DFT results

HSE06 hybrid DFT gives a substitutional zinc impurity at the tin site (Zn_Sn) in rutile O2Sn (P4_2/mnm, #136) (with the pure elements as reservoirs) (remark: not checked against measurements) an E_form (E_F at midgap) of 4.97 eV, a thermodynamically stable charge state at E_F = E_VBM + E_g/2 of -2 e, an E_f(q = +1, E_F = E_VBM) of 4.59 eV, an E_f(q = -1, E_F = E_VBM) of 6.74 eV and an E_f(q = -2, E_F = E_VBM) of 7.83 eV.

r2SCAN+rVV10 gives the reaction Zr-O + H2O → Zr-OH + H-O of one molecule with one Zr-O bond in amorphous ZrSiO4 (at one 2.09 Å bond picked for a low transition state, with the attacked Zr bonded to 5 O, and the leaving O to 3 Zr at angles of 98° and 149° to the bond) (remark: barely checked against measurements; a learned potential made the glass; other bonds change too; probably about 0.2 eV too low, to judge by coupled cluster on molecules; the search is unsure in glasses with a metal; the attacked bond doesn't fully break) a reaction barrier measured from the free molecule and the empty glass of -1.01 eV and a barrier height from the molecule's lowest-energy configuration adjacent to the bond of 0.39 eV.

RPBE predicts that a single Cu adatom on 2 ML pseudomorphic Ru/Cu(111) (remark: the same calculation in r2SCAN+rVV10 missed its lab check on metal adatoms; the adatom is partly embedded, or the surface buckles under it; probably depends on the cell's size; the added element's arrangement is assumed) has an adsorption energy relative to the free atom (negative = bound) of -3.287 eV.

GGA-PBEsol gives the Σ = 3 (111) symmetric tilt boundary about [1-10] in bcc tungsten decorated with interstitial boron (one B atom per 0.17 nm² of boundary, pulled along its normal at 0 K with the lateral lattice held, 30-site bicrystal 4.5 Å across at its narrowest with boundaries 14 Å apart) (remark: not checked against measurements; too small to tell from the scatter between runs) a change in peak tensile stress relative to the pristine grain boundary of -6.2 %.

transition-state theory on ωB97M-V//r2SCAN+rVV10 gives the reaction N-H* + Hf(NMe2)4 → N-Hf(NMe2)3* + HNMe2 (Hf(NMe2)4 = tetrakis(dimethylamido)hafnium) at a full inhibitor layer of bis(dimethylamino)dimethylsilane (bound by SiMe2(NMe2)2 + H* → SiC4H12N* + C2H7N; 2.0 per nm²) on OH- and NH-terminated β-Si3N4(0001) (6.0 OH/nm², 6.0 NH/nm²) (1.50 nm² cell, gas at 10 Pa) (remark: not checked against measurements; a surface atom is drawn up, over an unknown barrier; from a constrained structure, not a true saddle; other bonds change too; the slab has a lower form; with estimated vibrations) a log k (base 10, k in s⁻¹) for the surface reaction from the adsorbed state at 250 °C of -35.3.

RPBE predicts that a substitutional tungsten impurity at the aluminum site (W_Al) in Al3Ni2 (P-3m1, #164) (the 2d Al site) (remark: not checked against measurements) has an E_f − E_f,min for W sites, Ni-rich limit bounded by zero native defect formation energy of 0.77 eV, an E_f − E_f,min for W sites, Al-rich limit bounded by zero native defect formation energy of 1.37 eV and a relative formation energy of W (most stable site = 0) at chemical potentials midway between the two limits of 1.07 eV.

r2SCAN with HSE06 band edges gives a substitutional chromium impurity at the gallium site (Cr_Ga) in CuAu-I AlAs2Ga (an ordered alloy) (remark: this method missed its lab check on levels) a zero-phonon line for hole capture in charge state -1 of 1.00 eV, a relaxation energy for hole capture in charge state -1 of 0.10 eV and a free-to-bound emission linewidth at room temperature (hole capture in charge state -1) of 0.17 eV.

r2SCAN on HSE06 geometries gives interstitial Fe next to interstitial H in diamond cubic Si (Fd-3m) (charge 0, spin 3/2, about Cs symmetry, nucleus: H with 1 Si at 1.58 Å, part of the defect, 3.47 Å from the atom with the most spin) a ¹H isotropic hyperfine coupling constant of 11.2 MHz, a T(¹H) (A∥ = A_iso + 2T) of 1.53 MHz and a site spin magnetisation (Voronoi-cell integration) of 0.023 electrons.

r2SCAN+rVV10 predicts that the band of the wag of SiH2 bonded to I and O (mixed with the bend of OH bonded to Si; one mode per cell) at the reacting site before the step O-SiH2I* + H2O → O-SiH2(OH)* + HI (earlier: SiH2I2 binds at O-H and loses I as HI) on α-cristobalite SiO2(101) with a single-silanol density of 4.9 nm⁻² (1.6 nm² cell) (remark: not checked against measurements) has an IR intensity per cell from the dynamic dipole normal to the surface of 71 km/mol.

DD-r2SCAN gives interstitial Ir in 4H-SiC (P63mc) (in its lowest form at each charge) (remark: not checked against measurements) a relaxation volume at charge +1, Fermi level at the top of the valence band of 20.9 Å^3, a relaxation volume of the defect with charge +1, electron chemical potential at the CBM of 21.4 Å^3, a ∂E^f/∂ε_biax, (001) plane, tensile ε > 0, q = +1, E_F = VBM of -569 meV/%, a rate of change of the formation energy with uniaxial-stress tensile strain along [100], q = +1, Fermi energy at the valence band edge, lowest value over orientations of -238 meV/% and a formation energy change per unit tensile strain under [100] uniaxial stress, highest value over orientations, q = +1, E_F at the valence band maximum of -221 meV/%.

HSE06+rVV10 on r2SCAN+rVV10 geometries gives Au single atom on a free-standing 1H-WSe2 monolayer with a single O-for-Se substitution in the top Se layer (remark: not checked against measurements) a penetration barrier from above, relative to the landing site of 3.88 eV and a crossing barrier from the lower face to the upper face, with the landed adatom as initial state of 3.88 eV.

scalar-relativistic r2SCAN predicts that the Be–F pair (neutral atoms, isolated) (lowest electronic state found, positive if the F end is positive) has a μ(R = 0.25 Å) of -1.26 D, a μ(R = 0.3 Å) of -1.76 D, a μ(R = 0.35 Å) of -2.10 D, a μ(R = 0.4 Å) of -2.33 D, a μ(R = 0.45 Å) of -1.83 D and a μ(R = 0.5 Å) of 3.72 D.

r2SCAN+rVV10 gives the reaction Hf(NH3)* + NH3(g) → Hf(NH3)2* at a top Hf atom (originally bonded to 4 O and 3 Cl) on Cl-terminated m-HfO2(-111) (9.2 Cl nm⁻²) (1.31 nm² cell) (remark: not checked against measurements; includes the strain of a crowded layer; may include a rearrangement of the surface) a reaction energy of the ligand's uptake of -0.91 eV.

r2SCAN+rVV10 predicts that Y in place of Hf paired with a vacancy of O at the 180° domain wall on (010) in polar orthorhombic (Pca21) HfO2 (with the tetragonal pattern reversed and the polar layers in register, which is locally Pbca, charge +1, defect at (0, 0, 0) and (-0.25, -0.25, -0.25) of the non-polar parent's cell, 3-fold O site, one defect per 53 Å² of wall, wall moving with oxygen crossing the cation plane) (remark: not checked against measurements; a well on the path isn't counted; uncorrected for its images' field, which can attract the wall) has an overall energy barrier for the domain wall to pass the defect, easier direction of 0.928 eV and a ΔE_barrier for the DW to pass the defect, overall, harder direction of 1.609 eV.

ωB97M-V//ωB97X-D3(BJ) predicts that gaseous ZrCl3(OiPr) (name: trichloro(isopropoxo)zirconium) has an energy of the optimised cation relative to the vertically ionised molecule of -0.82 eV and an anion energy change on optimisation from the neutral molecule's geometry of -0.75 eV.

RPBE//r2SCAN+rVV10 predicts that the reaction Zn (adatom) + Al (top layer) → Zn (top layer) + Al (adatom) (an adatom's exchange into the top layer) on adsorbate-free AlAs(110) (1.36 nm² cell) (remark: not checked against measurements) has an activation barrier of 1.51 eV and a reverse activation barrier E_a(rev) of 0.63 eV.

HSE06-D3(BJ)//r2SCAN+rVV10 with a ωB97M-V cluster correction gives the etch step (*Si)GeF3 + *Si-F → *Si + *Si + GeF4(g) (GeF4 leaving, with a neighbour's F; once the site has reacted with 2 F2) on Si0.5Ge0.5(100) 2×1 with a single F bonded to each dimer atom (at a site where one Ge atom starts bonded to F at 1.70, F at 1.74, F at 1.75, Si at 2.38 Å, 1.22 nm² cell) (remark: r2SCAN+rVV10 missed its lab check on desorption; one random arrangement of the alloy; other bonds change too) an energy of reaction with the products at infinite separation of 2.76 eV and a desorption energy (E_des) of the gas-phase product of 0.45 eV.

rev-vdW-DF2//r2SCAN+rVV10 predicts that the reaction Ru(dmpd)2 → C14H21Ru* + H* (by C-H scission; Ru(dmpd)2 = bis(2,4-dimethylpentadienyl)ruthenium) at a full inhibitor layer of (dimethylamino)trimethylsilane (bound by SiMe3(NMe2) → SiC5H14N* + ½ H2; 1.9 per nm²) on clean Ru(0001) surface (1.57 nm² cell) (remark: not checked against measurements; an unconfirmed saddle; the inhibitors move aside, over an unknown barrier) has a saddle-point energy relative to the isolated reactants of 1.04 eV, a barrier height measured from the adsorbed state of 1.19 eV and an E_TS(inhibited) − E_TS(uninhibited), each at its best site of 4.00 eV.

rev-vdW-DF2 predicts that the reaction Ti(C6H6)2(g) + 3 Al(C2H5)3(g) → Al3Ti(s) + 2 C6H6(g) + 9 C2H4(g) + 9/2 H2(g) (remark: this method missed its lab check, putting depositions too far uphill) has a ZPE-uncorrected reaction energy (electronic energies only) of 6.48 eV, a Gibbs reaction energy at 200 °C, all gases at 1 bar each of -1.73 eV, a Gibbs reaction energy at 300 °C, all gases at 1 bar each of -3.18 eV and a Gibbs reaction energy at 400 °C, all gases at 1 bar each of -4.61 eV.

r2SCAN ΔSCF on r2SCAN+rVV10 geometries predicts that a C atom (bonded to 3 H and C; 2.7 Å above the adsorbate-free surface's top heavy atom) of intact adsorbed Ru(EtCp)2 on Ir(111)-(2×2)-O (θ = 1/4, fcc sites) (coverage 0.98 per nm²) (remark: not checked against measurements; partly dissociated, with a bond stretched by over 18%) has an initial-state part of the C 1s shift (relative to C bonded to 3 H and C in gaseous Ru(EtCp)2, after adding the adsorbate-free surface's work function) of 1.43 eV.

r2SCAN meta-GGA predicts that one N atom captured by the Si monovacancy in IrSi (Pnma, #62) (N next to 4 Ir, host Ir displaced off the lattice sites) (remark: not checked against measurements) has a ZPE-uncorrected E_bind(N_i–vacancy) with attraction taken as positive of 1.01 eV and a vacancy trapping energy of interstitial nitrogen with zero-point correction (positive when trapping is favorable) of 1.02 eV.

ωB97M-V//ωB97X-D3(BJ) predicts that the vapor-phase conversion of WF6 and AlH(CH3)2 into WHF5 and Al(CH3)2F by exchange of ligands (remark: not checked against measurements) has an enthalpy of the singlet transition state for step 1 of 2 relative to the separated reactants at 298 K of 1.9 kJ mol⁻¹.

CCSD(T)//ωB97X-D3(BJ) predicts that the gas-phase dissociative ionization e⁻ + NEtMe2 → NEtMe + CH3⁺ + 2 e⁻ (parent molecule: ethyldimethylamine) has an E_th (thermochemical, 0 K) of 13.07 eV.

BEEF-vdW on rescaled rev-vdW-DF2 geometries gives Sn_Ru in RuSi(110) (CsCl type, Ru/Si termination, depth 2.2 Å) (remark: the same calculation in rev-vdW-DF2 missed its lab check on pure metals; metastable, as a structure with a displaced host atom lies over 1 eV lower) a substitutional defect formation energy with chemical potentials from solid α-Sn and solid Ru of 3.93 eV and a segregation energy relative to the equivalent site 4.2 Å below the surface (negative if this site is favored) of -1.01 eV.

HSE06 on r2SCAN geometries gives an O atom (bonded to 2 In, 1 Ga and 1 Zn; 3.61 Å from the defect) at interstitial H (charge -1; as a hydroxyl; nearest metals Zn at 2.3 Å, Ga at 2.3 Å, In at 2.6 Å, Ga at 2.7 Å and Ga at 3.2 Å) in InGaZnO4 with an amorphous structure (remark: such values missed their lab check; a learned potential made the glass; it may ionize in a larger cell; metals trap two of the electrons, and in HSE06 such forms are almost never as stable as charge +1; includes a lasting rearrangement of the glass) a ¹⁷O quadrupole coupling C_Q (eQV_zz/h) of -2.62 MHz.

PBE0-D3(BJ)//ωB97X-D3(BJ) predicts that the gas-phase ion-pair formation e⁻ + BCl(OEt) → BCl⁻ + OEt⁺ (rearranged) + e⁻ (remark: not checked against measurements) has an E_th (thermochemical, 0 K) of 10.55 eV.

harmonic transition-state theory on r2SCAN+rVV10//rev-vdW-DF2 gives the reaction H2O* + Cl* → HCl* + OH* on Si-terminated NiSi2(111) (remark: the same calculation in rev-vdW-DF2 missed its lab check on barriers; a lower minimum lies just before the saddle) a base-10 logarithm of the per-site forward rate constant in s⁻¹ at 200 °C and unit coverages of 10.6, a base-10 logarithm of the per-site forward rate constant in s⁻¹ at 300 °C and unit coverages of 10.8 and a base-10 logarithm of the per-site forward rate constant in s⁻¹ at 400 °C and unit coverages of 10.9.

transition-state theory on ωB97M-V//PBE0-D3(BJ) gives the gas-phase reaction PH2(NiPr2) → PH2(NHiPr) + propene (remark: not checked against measurements) a base-10 logarithm of the high-pressure limiting rate constant (in s⁻¹) at 200 °C of -18.1, a base-10 logarithm of the high-pressure limiting rate constant (in s⁻¹) at 300 °C of -12.5 and a base-10 logarithm of the high-pressure limiting rate constant (in s⁻¹) at 400 °C of -8.6.

r2SCAN+rVV10 gives Eu-doped, O-deficient tetragonal Hf0.5Zr0.5O2 (P42/nmc) with Eu on 18.8% of cation sites and compensating vacancies on 4.69% of O sites (stress-free, one quasi-random Hf13Zr13Eu6O61 cell) (remark: the tetragonal cell is distorted, and is tetragonal only on average; nearer to cubic than to tetragonal) a volume per cation of 34.24 Å^3.

PBE0-D3(BJ)//ωB97X-D3(BJ) predicts that the gas-phase ion-pair formation e⁻ + GeOBr → GeBr⁺ + O⁻ + e⁻ (remark: not checked against measurements) has an E_th (thermochemical, 0 K) of 9.98 eV.

GGA-PBEsol predicts that CPbY3 (Pm-3m, #221) (r2SCAN structure) has a ρ₀λ product (constant mean free path approximation) of 22.0 ×10⁻¹⁶ Ω m².

rev-vdW-DF2//r2SCAN+rVV10 gives the reaction HF(g) → HF(surface, split or whole) on initially bare MgO(100) surface at HF coverage of 0.7 nm⁻² (1.41 nm² cell) (remark: not checked against measurements) an integral reaction energy at this coverage, averaged from zero coverage of -0.97 eV.